First-principles data

Co2TiSi (Fm-3m)
functional: r2SCAN
strain at the best simple match to GaAs(111) that keeps its symmetry: 0.8 %